Computed values

- K3H2GeNO3 [P-1], Si substituting for Ge, 1 in 4: DFT (PBEsol) computed max. energy gap near EF 3.355 eV, computed occupied-unoccupied gap 3.355 eV
- RhFeNi2O6 [#146], neutral nickel antisite on the rhodium site, 40-atom cell, from the pure elements: r2SCAN+rVV10 (remark: doubtful: it includes the strain energy of another functional's geometry) E_form 0.08 eV